non-crystalline Al2O3 with 7.2 surface OH groups per square nanometer, reaction MoCl5 → MoCl4* + Cl* at a full inhibitor layer of (dimethylamino)dimethyl(octyl)silane (bound by SiMe2(nOct)(NMe2) + H* → SiC10H23* + C2H7N; 2.7 per nm²), less one molecule per cell,, supercell area of 1.11 nm² by HSE06-D3(BJ)//r2SCAN+rVV10 (remark: not checked against measurements; energies may be too low, as the slab itself rearranged; from a constrained structure, not a true saddle; one patch of a glass that a learned potential made; the slab has a lower form; the top may be a constrained point on the way into the layer) → ΔE‡ relative to the separated reactants -0.73 eV, transition-state energy difference between the inhibited and uninhibited surfaces (inhibited − uninhibited, each at its best site) 1.24 eV
a-Si3N4 surface bearing 4.3 NH2 groups and 4.3 NH groups per nm², reaction N-[C4H8O]* + RuCp2 → N-Ru(C5H5)* + [C4H8O]C5H5* (RuCp2 = bis(cyclopentadienyl)ruthenium) at a full inhibitor layer of butanal (bound by butanal → C4H8O*; 0.9 per nm²), supercell area of 1.16 nm² by rev-vdW-DF2//r2SCAN+rVV10 (remark: not checked against measurements; a higher saddle may lie on the way; from a constrained structure, not a true saddle; its edge-sharing tetrahedra may be unusually reactive; one patch of a glass that a learned potential made; the slab has a lower form) → ΔE‡ relative to the separated reactants 2.94 eV, surface reaction barrier starting from the adsorbed state 3.74 eV
bare Ru(0001) slab, reaction HfCl4 → HfCl3* + Cl* at a full inhibitor layer of (dimethylamino)trimethylsilane (bound by SiMe3(NMe2) → SiC5H14N* + ½ H2; 1.9 per nm²), supercell area of 1.57 nm² by rev-vdW-DF2//r2SCAN+rVV10 (remark: not checked against measurements; the inhibitors move aside, over an unknown barrier; the top may be a constrained point on the way into the layer) → ΔE‡ relative to the separated reactants 0.39 eV, transition-state energy difference between the inhibited and uninhibited surfaces (inhibited − uninhibited, each at its best site) 2.71 eV
non-crystalline SiO2 with 4.1 surface OH groups per square nanometer, reaction O-[C3H9Si]* + MoO2Cl2 → O-MoO2Cl* + [C3H9Si]Cl at a full inhibitor layer of hexamethyldisilazane (bound by SiMe3(NHSiMe3) + H* → SiC3H9* + SiC3H11N; 2.8 per nm²), less one molecule per cell,, supercell area of 1.45 nm² by rev-vdW-DF2//r2SCAN+rVV10 (remark: not checked against measurements; one patch of a glass that a learned potential made; the slab has a lower form) → ΔE‡ relative to the separated reactants 1.14 eV, surface reaction barrier starting from the adsorbed state 1.58 eV, reaction energy to the adsorbed products, relative to the separated reactants -0.18 eV, energy of the separated products relative to the separated reactants 0.36 eV
hydrogenated amorphous SiC with 42 atomic percent hydrogen (simulated as Si40C44H60), reaction Si-CH3 + H2O → Si-OH + CH4 of one molecule with one Si-CH3 bond, for cleavage of one typical Si–C bond of length 1.89 Å, Si center bound to 4 C, departing C bound to 3 H and 1 Si, angles at C of 104°, 109° and 122° to the bond by r2SCAN on r2SCAN+rVV10 geometries (remark: barely checked against measurements; the glass is a bond-switching model; probably about 0.2 eV too low, to judge by coupled cluster on molecules) → E(TS) − E(free molecule) − E(empty glass) 2.20 eV, activation energy relative to the molecule's lowest-energy state next to the bond 2.43 eV
amorphous SiOCN with 11 at.% H (Si40O40N18C10H14 model), reaction Si-C + NH3 → Si-NH2 + H-C of one molecule with one Si-C bond, lowest among the bonds of this kind examined by PBE0-D3(BJ) on r2SCAN+rVV10 geometries (remark: barely checked against measurements; the glass is a bond-switching model; probably about 0.2 eV too low, to judge by coupled cluster on molecules) → E(TS) − E(free molecule) − E(empty glass) 0.14 eV
bare Mo(110), reaction Mo(CO)6 → Mo(CO)6* (between the inhibitors) at a full inhibitor layer of 2,2,6,6-tetramethyl-3,5-heptanedione (enol) (bound by Hthd → C11H19O2* + ½ H2; 1.3 per nm²), 1.54 nm² cell by r2SCAN+rVV10 (remark: not checked against measurements; the top may be a constrained point on the way into the layer) → ΔE‡ relative to the separated reactants -0.41 eV, surface reaction barrier starting from the adsorbed state 0.12 eV
pristine TiN(100), reaction Ru(EtCp)2 → C14H17Ru* + H* (by C-H scission, on the surface's metal atoms; Ru(EtCp)2 = bis(ethylcyclopentadienyl)ruthenium) at a full inhibitor layer of trimethoxy(propyl)silane (bound by Si(nPr)(OMe)3 → SiC5H13O2* + CH3O*; 1.7 per nm²), less one molecule per cell,, supercell area of 1.78 nm² by r2SCAN+rVV10 (remark: not checked against measurements; a higher saddle may lie on the way; from a constrained structure, not a true saddle; its electronic state is in doubt; other bonds change too) → ΔE‡ relative to the separated reactants 0.16 eV, surface reaction barrier starting from the adsorbed state 1.24 eV, transition-state energy difference between the inhibited and uninhibited surfaces (inhibited − uninhibited, each at its best site) -0.17 eV
amorphous HfO2 with 6.7 OH per nm², reaction O-H* + HfCl4 → O-HfCl3* + HCl at a full inhibitor layer of ethanol (bound by EtOH + OH* → C2H5O* + H2O; 5.9 per nm²), less one molecule per cell,, 1.19 nm² cell by r2SCAN+rVV10 (remark: not checked against measurements; one patch of a glass that a learned potential made) → ΔE‡ relative to the separated reactants 0.42 eV, surface reaction barrier starting from the adsorbed state 1.00 eV, transition-state energy difference between the inhibited and uninhibited surfaces (inhibited − uninhibited, each at its best site) 2.06 eV, reaction energy to the adsorbed products, relative to the separated reactants 0.41 eV, energy of the separated products relative to the separated reactants 0.57 eV
amorphous SiBCN with 8 at.% H (Si28B24N54C8H10 model), reaction B-N + H2 → B-H + H-N of one molecule with one B-N bond, representative site, bond length 1.49 Å, first shell of attacked B: 2 N + 1 C, first shell of leaving N: 1 B + 2 Si at 104° and 129° to the bond by r2SCAN+rVV10 (remark: barely checked against measurements; the glass is a bond-switching model; other bonds change too; this glass's gap and easiest reactions may be those of defects; probably about 0.2 eV too low, to judge by coupled cluster on molecules) → E(TS) − E(free molecule) − E(empty glass) 1.75 eV, activation energy relative to the molecule's lowest-energy state next to the bond 1.90 eV
Cu2O(100) with 5.6 bridging OH per nm² (a model of copper's native oxide), reaction Hf(NMe2)4 → Hf(NMe2)3* + NMe2* (Hf(NMe2)4 = tetrakis(dimethylamido)hafnium) at a full inhibitor layer of 3-hexyne (bound by hexyne + H* → C6H11*; 2.8 per nm²), less one molecule per cell,, 1.43 nm² cell by HSE06-D3(BJ)//r2SCAN+rVV10 (remark: not checked against measurements; an unconfirmed saddle) → ΔE‡ relative to the separated reactants 0.49 eV, surface reaction barrier starting from the adsorbed state 1.38 eV
InGaZnO4 (amorphous), reaction Ga-O + H2 → Ga-H + H-O of one molecule with one Ga-O bond, lowest among the bonds of this kind examined by r2SCAN on r2SCAN+rVV10 geometries (remark: barely checked against measurements; a learned potential made the glass; probably about 0.2 eV too low, to judge by coupled cluster on molecules; the search is unsure in glasses with a metal; reducing the cations instead may be far more favourable; the attacked bond doesn't fully break) → E(TS) − E(free molecule) − E(empty glass) 1.11 eV